DFT results

Compound, System, Functional, Remark, Most stable defect charge state with the Fermi energy at the amorphous InGaZnO4 valence-band edge [e], Most stable charge state when EF lies at the CBM of a-InGaZnO4 [e]
C_O with added H near the a-Al2O3/a-InGaZnO4 interface, "within non-crystalline InGaZnO4, 0.1 Å from interface no. 2", HSE, one site in one model; shallow levels aren't counted; the passivant doesn't stay bonded at the defect; the defect moves or rebonds away from this site; includes a wider rearrangement of the stack; its depth differs with its charge, 7, 3
substitutional In on an Si site near the amorphous SiO2/amorphous InGaZnO4 interface, "layer: amorphous SiO2, distance from interface 1: 2.1 Å, bonded atoms: 4 O", TASK, one site in one model; shallow levels aren't counted; includes a wider rearrangement of the stack; its depth differs with its charge, 1, -1